First-principles data

r²SCAN+rVV10 run on Fm-3m Au(111) on Pna21 CdP2(110) finished: shortest interatomic distance across the interface = 2.40 Å, interfacial dipole shift = 0.992 eV
r²SCAN+rVV10 with HSE06 band edges run on ZrRh₃(100) [Pm3̄m]/Al₂O₃(100) [C2/m] stack (remark: this method failed a lab check: a barrier's change between two metals on one substrate) finished: E_c − E_F at the interface = 1.77 eV, E_F − E_v at the interface = 4.87 eV
r²SCAN+rVV10 run on ZrSiO₄(110) [I4₁/amd]/In₂Ge₂O₇(110) [C2/m] stack finished: separation work = 1.39 J m⁻², shortest interatomic distance across the interface = 2.03 Å, interfacial dipole shift = 0.639 eV
r²SCAN+rVV10 run on Al(100) [Fm3̄m]/BaSiO₃(001) [P2₁2₁2₁] stack (remark: this method failed a lab check: work of separation) finished: separation work = 0.906 J m⁻²
r²SCAN+rVV10 run on Zr₅Te₄(110) [I4/m]/NaMgF₃(101) [Pnma] stack (remark: this method failed a lab check: work of separation) finished: separation work = 0.527 J m⁻²
r2SCAN run on ZrFe6Ga6 (Immm) finished: in-plane strain for the best simple epitaxial match to the silicon (111) substrate = 21.3 %
r2SCAN run on LuTi gate electrode on ZrO₂ (remark: a learned potential made the glass; this method failed a lab check: effective work function on HfO₂) finished: effective work function (EWF) = 3.55 eV
a dielectric-dependent hybrid+SOC run on β-(AlₓIn₁₋ₓ)₂O₃ (x = 0.75)/β-Ga₂O₃ heterojunction on β-AlIn₀.₂₅Ga₀.₇₅O₃(2̄01) finished: conduction band offset ΔE_c (positive if lower in the first layer) = -0.978 eV, calculated E_g(first layer) = 6.12 eV, calculated E_g(second layer) = 5.10 eV
r2SCAN run on Sc4In2O9 (P-3c1) finished: adhesion work on the Ag(001) surface (r2SCAN meta-GGA) = 0.77 J m⁻², r2SCAN wetting ratio with Ag(001) = 0.38
r²SCAN+rVV10 run on Im-3m Na(100) on Fm-3m KH(100) finished: shortest interatomic distance across the interface = 2.44 Å, interfacial dipole shift = 1.71 eV
r²SCAN+rVV10 with HSE06 band edges run on Co(0001)/Sc₂O₃(110) stack finished: E_c − E_F at the interface = 2.32 eV
r²SCAN+rVV10 with HSE06 band edges run on BiBrTe/GaS vdW heterojunction finished: conduction band offset ΔE_c (positive if lower in the bottom layer) = -0.981 eV
r²SCAN+rVV10 run on AuSn(101̄0) [P6₃/mmc]/HfTe₅(010) [Cmcm] stack finished: separation work = 0.288 J m⁻², shortest interatomic distance across the interface = 2.92 Å, Φ(film) − Φ(substrate) = -0.172 eV
r²SCAN+rVV10 with HSE06 band edges run on Au(100) [Fm3̄m]/Na₃OCl(100) [Pm3̄m] stack, coincidence cell 2 (remark: this method failed a lab check: a barrier's change between two metals on one substrate) finished: E_c − E_F at the interface = 1.88 eV, E_F − E_v at the interface = 1.78 eV
r²SCAN+rVV10 with HSE06 band edges run on BN/GeH vdW heterojunction finished: conduction band offset ΔE_c (positive if lower in the bottom layer) = 2.13 eV
HSE06+SOC run on Hg₀.₀₆₂₅Zn₀.₁₂₅Cd₀.₈₁₂₅S₀.₅Se₀.₁₈₇₅Te₀.₃₁₂₅/ZnTe heterojunction on ZnTe(001) finished: conduction band offset ΔE_c (positive if lower in the first layer) = 1.19 eV, valence band offset ΔE_v (positive if lower in the second layer) = -0.462 eV, calculated E_g(first layer) = 1.26 eV, calculated E_g(second layer) = 1.99 eV
r²SCAN+rVV10 with HSE06 band edges run on P4/nmm BaHBr(001) on P42/mnm SnO2(100) finished: valence band offset ΔE_v (positive if lower in the substrate) = 2.35 eV, conduction band offset ΔE_c (positive if lower in the substrate) = 3.58 eV
r²SCAN+rVV10 with HSE06 band edges run on FePt(001) [P4/mmm]/ZnAl₂O₄(110) [Fd3̄m] stack, coincidence cell 2 (remark: this method failed a lab check: a barrier's change between two metals on one substrate) finished: E_c − E_F at the interface = 1.72 eV, E_F − E_v at the interface = 4.32 eV
r²SCAN+rVV10 run on Pm-3m BaNbO3(100) on P-6m2 InSe(0001) (remark: this method failed a lab check: work of separation) finished: separation work = 0.874 J m⁻²
HSE06+SOC run on Al₀.₁₈₇₅Ga₀.₈₁₂₅As₀.₀₆₂₅Sb₀.₉₃₇₅/GaSb heterojunction on GaSb(001) finished: conduction band offset ΔE_c (positive if lower in the first layer) = -0.0465 eV, valence band offset ΔE_v (positive if lower in the second layer) = -0.103 eV, calculated E_g(first layer) = 0.738 eV, calculated E_g(second layer) = 0.589 eV
r²SCAN+rVV10 run on R3m NiS(10-11) on P21/m HfS3(001) (remark: this method failed a lab check: work of separation) finished: separation work = 0.127 J m⁻²
HSE06+SOC run on MgS/ZnS₁₋ₓSeₓ (x = 0.5) heterojunction on ZnSe(110) finished: conduction band offset ΔE_c (positive if lower in the first layer) = -0.677 eV, valence band offset ΔE_v (positive if lower in the second layer) = -1.40 eV, calculated E_g(first layer) = 4.54 eV, calculated E_g(second layer) = 2.47 eV
r²SCAN+rVV10 run on Pt₃Sn(111)/polar orthorhombic hafnia-type ZrO₂(210) stack (remark: this method failed a lab check: a work of adhesion's change between two substrates) finished: ideal work of separation (W_sep) = 1.28 J m⁻², work of adhesion W_ad (at most 2γ_metal) = 1.28 J m⁻², Young's contact angle = 105 deg
r²SCAN+rVV10 with HSE06 band edges run on Al(100) [Fm3̄m]/Li₃TaO₄(001) [C2/c] stack (remark: this method failed a lab check: a barrier's change between two metals on one substrate) finished: E_c − E_F at the interface = 1.68 eV, E_F − E_v at the interface = 4.48 eV
r²SCAN+rVV10 with HSE06 band edges run on NbN(100) [Fm3̄m]/B₂O₃(011̄1) [P3₁21] stack (remark: this method failed a lab check: a barrier's change between two metals on one substrate) finished: E_c − E_F at the interface = 2.51 eV, E_F − E_v at the interface = 6.00 eV
r²SCAN+rVV10 with HSE06 band edges run on Ge₂Sb₂Te₅(0001) [P3̄m1]/HfO₂(001) [P4₂/nmc] heterostructure, coincidence cell 2 finished: valence band offset ΔE_v (positive if lower in the substrate) = 4.02 eV, conduction band offset ΔE_c (positive if lower in the substrate) = -1.96 eV
HSE06+SOC run on GaSb/InAs heterojunction on GaSb(001) finished: conduction band offset ΔE_c (positive if lower in the first layer) = -0.881 eV, valence band offset ΔE_v (positive if lower in the second layer) = 0.555 eV, calculated E_g(first layer) = 0.589 eV, calculated E_g(second layer) = 0.263 eV [measured: the interface of GaSb with InAs: conduction band offset 0.88 eV (in size), valence band offset 0.51 eV (in size, (100) face, InAs grown on GaSb at about 500 C, optical)]
HSE06+SOC run on Al₀.₆₈₇₅Ga₀.₃₁₂₅As₀.₄₃₇₅Sb₀.₅₆₂₅/In₀.₅Ga₀.₅As₀.₃₁₂₅Sb₀.₆₈₇₅ heterojunction on In₀.₇₅Al₀.₂₅As(001) finished: conduction band offset ΔE_c (positive if lower in the first layer) = -0.620 eV, valence band offset ΔE_v (positive if lower in the second layer) = -0.562 eV, calculated E_g(first layer) = 1.44 eV, calculated E_g(second layer) = 0.260 eV
r²SCAN+rVV10 run on Al(111) [Fm3̄m]/YH₂(111) [Fm3̄m] stack finished: separation work = 1.46 J m⁻², shortest interatomic distance across the interface = 2.09 Å, Φ(film) − Φ(substrate) = 1.19 eV
r²SCAN+rVV10 with HSE06 band edges run on AgScO₂(0001) [R3̄m]/BeO(101̄0) [P6₃mc] heterostructure, coincidence cell 2 finished: valence band offset ΔE_v (positive if lower in the substrate) = 4.06 eV, conduction band offset ΔE_c (positive if lower in the substrate) = -2.01 eV
r²SCAN+rVV10 with HSE06 band edges run on CaCN₂(112̄0) [R3̄m]/CdS(110) [F4̄3m] heterostructure finished: valence band offset ΔE_v (positive if lower in the substrate) = -0.0331 eV, conduction band offset ΔE_c (positive if lower in the substrate) = 2.71 eV
r²SCAN+rVV10 run on P-3m1 La2O2S(0001) on I41/amd YPO4(100) finished: separation work = 1.18 J m⁻², shortest interatomic distance across the interface = 2.16 Å, interfacial dipole shift = -1.04 eV